Calculated properties

Ba4PbZr3O12 (Im-3m) by r2SCAN meta-GGA → average Bader volume of Ba 22.8 Å3, average Bader volume of Pb 12.8 Å3, average Bader volume of Zr 9.9 Å3, average Bader volume of O 14.0 Å3
monoclinic V4CSe5 (No. 12) by r2SCAN meta-GGA → average Bader volume of V 9.5 Å3, average Bader volume of C 12.1 Å3, average Bader volume of Se 25.8 Å3
orthorhombic CoRh2Te2 (No. 72) by r2SCAN meta-GGA → average Bader volume of Co 11.3 Å3, average Bader volume of Rh 16.9 Å3, average Bader volume of Te 20.8 Å3
K2AgTaS4 (Fddd) by r²SCAN+rVV10 → average Bader volume of K 22.2 Å3, average Bader volume of Ag 22.2 Å3, average Bader volume of Ta 14.1 Å3, average Bader volume of S 33.8 Å3
triclinic Rb2Cd3Sn2S8 (No. 2) by r²SCAN+rVV10 → average Bader volume of Rb 29.8 Å3, average Bader volume of Cd 19.6 Å3, average Bader volume of Sn 18.0 Å3, average Bader volume of S 32.6 Å3
Sc2Pt4GaGe (Amm2) by r2SCAN meta-GGA → average Bader volume of Sc 10.2 Å3, average Bader volume of Pt 21.5 Å3, average Bader volume of Ga 12.3 Å3, average Bader volume of Ge 13.7 Å3
tetragonal TlPb8O4Br9 (No. 85) by r²SCAN+rVV10 → average Bader volume of Tl 31.7 Å3, average Bader volume of Pb 25.5 Å3, average Bader volume of O 13.2 Å3, average Bader volume of Br 35.6 Å3
tetragonal TiCu5Ga2 (No. 123) by r2SCAN meta-GGA → average Bader volume of Ti 10.0 Å3, average Bader volume of Cu 12.9 Å3, average Bader volume of Ga 14.0 Å3
orthorhombic Fr3PaS4 (No. 65) by r²SCAN+rVV10 → average Bader volume of Fr 44.3 Å3, average Bader volume of Pa 19.8 Å3, average Bader volume of S 34.5 Å3
tetragonal ScHfFeRh (No. 99) by r2SCAN meta-GGA → average Bader volume of Sc 10.4 Å3, average Bader volume of Hf 13.4 Å3, average Bader volume of Fe 18.4 Å3, average Bader volume of Rh 22.1 Å3
orthorhombic YAgS2 (No. 62) by r2SCAN meta-GGA → average Bader volume of Ag 18.9 Å3, average Bader volume of Y 14.6 Å3, average Bader volume of S 24.5 Å3
orthorhombic Mo2Co3Ir3 (No. 38) by r2SCAN meta-GGA → average Bader volume of Mo 12.4 Å3, average Bader volume of Co 10.9 Å3, average Bader volume of Ir 16.0 Å3
trigonal Na2SnBr6 (No. 162) by r²SCAN+rVV10 → average Bader volume of Na 9.3 Å3, average Bader volume of Sn 14.7 Å3, average Bader volume of Br 39.9 Å3
ZnAl7 (Fm-3m) by r2SCAN meta-GGA → average Bader volume of Zn 17.5 Å3, average Bader volume of Al 15.5 Å3
orthorhombic Ba(ClO3)2 (No. 43) by r2SCAN meta-GGA → average Bader volume of Ba 24.2 Å3, average Bader volume of Cl 13.0 Å3, average Bader volume of O 16.7 Å3
cubic ScMnRuAl (No. 216) by r2SCAN meta-GGA → average Bader volume of Sc 10.0 Å3, average Bader volume of Mn 15.8 Å3, average Bader volume of Ru 25.3 Å3, average Bader volume of Al 10.1 Å3
cubic TiTaNbRh (No. 216) by r2SCAN meta-GGA → average Bader volume of Ti 10.2 Å3, average Bader volume of Ta 16.1 Å3, average Bader volume of Nb 17.3 Å3, average Bader volume of Rh 20.8 Å3
orthorhombic Ti5CuZn4 (No. 51) by r2SCAN meta-GGA → average Bader volume of Ti 12.3 Å3, average Bader volume of Cu 17.5 Å3, average Bader volume of Zn 18.4 Å3
monoclinic Na3Ce2NpS6 (No. 12) by r2SCAN meta-GGA → average Bader volume of Na 9.7 Å3, average Bader volume of Ce 20.4 Å3, average Bader volume of Np 21.1 Å3, average Bader volume of S 34.1 Å3
Ti2VCo (Fm-3m) by r2SCAN meta-GGA → average Bader volume of Ti 11.2 Å3, average Bader volume of V 15.4 Å3, average Bader volume of Co 19.6 Å3
PbFCl-type CaHCl (No. 129) by r2SCAN meta-GGA → average Bader volume of Ca 13.0 Å3, average Bader volume of H 10.2 Å3, average Bader volume of Cl 26.9 Å3
monoclinic ScTi2S4 (No. 12) by r2SCAN meta-GGA → average Bader volume of Sc 10.2 Å3, average Bader volume of Ti 9.7 Å3, average Bader volume of S 24.8 Å3
monoclinic Ho3SbO3 (No. 12) by r2SCAN meta-GGA → average Bader volume of Ho 14.8 Å3, average Bader volume of Sb 38.5 Å3, average Bader volume of O 14.6 Å3
K14Fe4O13 (P21/c) by r²SCAN+U → average Bader volume of K 20.7 Å3, average Bader volume of Fe 9.8 Å3, average Bader volume of O 18.9 Å3